crystal	symmetry	case	functional	remark	result	experiment
ZrS	No. 129	-	MS0	-	electronic density of states near the Fermi level (within about 0.4 eV) 0.562 states/eV per atom	-
Ca₂CdBi₂	No. 36	Zn_Cd, 1 in 6	SevenNet-l3i5 (machine-learned potential)	-	ΔE_sub 0.16 eV	-
Hf₂FeIr	No. 225	-	GGA-PBEsol	-	electronic density of states near the Fermi level (within about 0.4 eV) 0.553 states/eV per atom; spin polarization near the Fermi level 39.95 %; maximum local spin moment 1.209 Bohr magnetons	-
MgPd₃Au₃	No. 176	-	GGA-PBEsol	-	frequency of the lowest Γ-point optical mode (negative values denote imaginary frequencies) 65.39 cm^-1	-
Ga₂S₃	No. 8	(010) surface plane, 7.3 Å film	HSE	doubtful: the cells may differ in a second way, such as a distortion that only some of them made, so their differences needn't come from the stated change	calculated direct gap E_g,dir 3.599 eV	bulk Ga2S3 (Cc): band gap = 2.8 eV
Pt3Pd2Ga	C2/m	-	GGA-PBEsol	-	electronic density of states near the Fermi level (within about 0.4 eV) 0.930 states/eV per atom; modulus of rigidity (Hill average) 59.53 GPa; E_Hill 164.5 GPa; Poisson's ratio ν_H in the Hill approximation 0.381; polycrystalline longitudinal sound velocity 4.359 km s⁻¹; isotropic aggregate V_S 1.909 km s⁻¹	-
ordered W₀.₂₅Mo₀.₇₅Se₂	No. 44	neutral V_Se (site 2 of 4), 24-atom cell	CAM-B3LYP	-	calculated maximum gap around the Fermi energy 2.631 eV; calculated ε(lowest unoccupied) − ε(highest occupied) 2.631 eV	-
stannite Cu₂HgGeS₄	No. 121	Sn_Hg, 1 in 4	WC	-	calculated ε(lowest unoccupied) − ε(highest occupied) 0.000 eV	-